orthorhombic MnVHf (space group Imma), +2% uniaxial strain along [001], other dimensions held
functional: DFT (PBE)
computed electronic band gap: 0.00 eV

orthorhombic Ru₃VZr₂Si₃ (space group Amm2)
functional: rSCAN
computed electronic band gap: 0.00 eV

cubic strontium titanium trioxide (space group Pm3̄m)
functional: GW (G0W0@LDA)
computed electronic band gap: 3.28 eV
measured: band gap = 3.3 eV (cubic perovskite, indirect, approximate)

tetragonal VTaO₅ (space group I4mm)
functional: DFT (PBE)
computed electronic band gap: 0.18 eV

trigonal ZnHgS₂ (space group P3m1), +0.8% uniaxial strain along [0001]
functional: PW91
computed electronic band gap: 0.62 eV

tetragonal YLaMgO₄ (space group I4mm), at 6 GPa
functional: r2SCAN meta-GGA
computed electronic band gap: 3.20 eV

monoclinic In₆Pd₃Cu₂Co (space group P2/m)
functional: DFT (PBE)
computed electronic band gap: 0.00 eV

cubic Pb₂MgTeO₆, +1% biaxial strain in the (001) plane
functional: DFT (PBE)
computed electronic band gap: 2.16 eV

hexagonal Cs₆O₂ICl (space group P6̄m2)
functional: HSE06@PBE
computed electronic band gap: 3.20 eV

CoRh (space group P4/mmm), at 12 GPa
functional: DFT (PBEsol)
computed electronic band gap: 0.00 eV

Mg₄I₅Br₃, 2D form
functional: HSE06@PBE
computed electronic band gap: 4.70 eV

K3NaS2O8 (space group P-3m1), +2.4% biaxial strain in the (10-10) plane
functional: PBE0@PBE
computed electronic band gap: 7.96 eV

monoclinic ReMo₃S₅Se₃ (space group Cm), -1.2% biaxial strain in the (100) plane
functional: GFN1-xTB (tight binding)
computed electronic band gap: 0.00 eV

CuAu-ordered GaAlAs2 (space group P-4m2), -1.5% biaxial strain in the (001) plane, other dimensions held
functional: PBEsol+D3
computed electronic band gap: 0.99 eV

monoclinic PtNiCo₄Ru₂ (space group P2/m)
functional: DFT (PBE)
computed electronic band gap: 0.00 eV

orthorhombic GeSi₁₁ (space group Pmm2)
functional: rev-vdW-DF2
computed electronic band gap: 0.58 eV

orthorhombic ZrCoH₃ (zirconium cobalt trihydride) (space group Cmcm)
functional: revPBE
computed electronic band gap: 0.00 eV

rhombohedral WZr₄C₅ (space group R3̄m)
functional: rSCAN
computed electronic band gap: 0.00 eV

hexagonal BiGaInCl (space group P6₃mc)
functional: HSE06@PBE
computed electronic band gap: 0.15 eV

gamma-dicobalt silicate, +0.8% biaxial strain in the (110) plane
functional: DFT (PBEsol)
computed electronic band gap: 0.00 eV

GeSb₂Te₄ (GST-124), 2D form
functional: PBE0@PBE
computed electronic band gap: 1.22 eV

trigonal AlInSb₂ (space group P3m1), +0.5% biaxial strain in the (0001) plane
functional: DFT (PBEsol)
computed electronic band gap: 0.39 eV

orthorhombic Sn₃In₅Cu₃Sb (space group Amm2), +1.6% uniaxial strain along [010]
functional: DFT (PBEsol)
computed electronic band gap: 0.00 eV

monoclinic Al₄PAs₃ (space group Cc)
functional: HSE06@PBE
computed electronic band gap: 2.12 eV

tetragonal CuNa₂CsTe₂ (space group P4mm)
functional: HSEsol
computed electronic band gap: 1.34 eV

orthorhombic ReY₃O₈ (space group Cmcm)
functional: PBEsol0
computed electronic band gap: 3.46 eV

monoclinic Ni₃PtGe₂Si₂ (space group Pm), +0.75% biaxial strain in the (001) plane
functional: r2SCAN meta-GGA
computed electronic band gap: 0.00 eV

tetragonal TaInSn₂O₆ (space group P4/mmm)
functional: revPBE
computed electronic band gap: 1.63 eV

orthorhombic NbBiLi₂O₆ (space group Amm2), +1.5% uniaxial strain along [010]
functional: B3LYP
computed electronic band gap: 2.12 eV

trigonal HfSSe (space group P3m1)
functional: rev-vdW-DF2
computed electronic band gap: 0.66 eV

hexagonal TlSe (thallium monoselenide) (space group P6₃/mmc), +1% biaxial strain in the (0001) plane, other dimensions held
functional: DFT (PBE)
computed electronic band gap: 0.00 eV
measured: unstrained TlSe (tetragonal, I4/mcm): band gap = 0.75 eV

trigonal Li₂SrSiO₄ (lithium strontium orthosilicate) (space group P3₁21), +1.12% shear strain between [11-20] and [1-100]
functional: HSE06@PBE
computed electronic band gap: 6.48 eV